DFT results

Q: What does HSE06 hybrid DFT give for a (001) slab of Sr3AgIn (space group Cmcm) (slab thickness = 8.5 Å)?
A: The calculated bandgap energy is 0.00 eV.

Task: estimate the r2SCAN meta-GGA result for a (11-20) slab of BaLaNi2As2 (space group P-3m1) (slab thickness = 4.1 Å).
Answer: calculated bandgap energy 0.00 eV

Task: estimate the HSE06 hybrid DFT result for a (100) slab of Li4CuNBr2 (space group Immm) (slab thickness = 9.1 Å).
Answer: calculated bandgap energy 0.77 eV

Q: What does HSE06 hybrid DFT give for a (10-10) slab of Sc2AuAl3 (space group P63/mmc) (slab thickness = 9.3 Å)?
A: The calculated bandgap energy is 0.00 eV.